Computed values

At the PBEsol + Landauer transport level, titanium on the Ru sublattice at the Σ3 (111)[11̄0] symmetric tilt grain boundary in RuAl with the CsCl structure (GB solute coverage = 3.24 atoms nm⁻²) (remark: the same calculation in r2SCAN missed its lab check on pure metals' clean boundaries; may not be converged) shows a specific resistance added to the clean boundary's of 0.7 fΩ m², a specific resistance of 2.20 fΩ m², a mean electron reflection probability of 75.3 % and a Landauer conductance per area of 0.3425 ×10¹⁵ S/m².